Simulation summary

The manganese–scandium complex (Mn_Ga–Sc_Ga) in wurtzite GaN (charge +1, spin 3/2, about Cs symmetry, nucleus: Ga with 4 N at 1.93 to 2.01 Å, 3.15 Å from the atom with the most spin, mean of 2 alike) was studied in r2SCAN on HSE06 geometries, where its CQ(⁶⁹Ga) equals 20.6 MHz and its local spin population from Voronoi analysis equals 0.008 electrons.

Within PBEsol on HSE06 geometries, the magnesium–silicon complex (Mg_Ga–Si_Ga) in monoclinic Ga2O3 (charge +1, spin 1/2, on the Ga site with 4 O at a mean 1.84 Å and the Ga site with 6 O at a mean 2.00 Å, about C1 symmetry, nucleus: Ga with 4 O at 1.81 to 1.92 Å, 1.92 Å from the atom with the most spin) is found to have a CQ(⁶⁹Ga) of 27.2 MHz and a local spin population from Voronoi analysis of -0.004 electrons.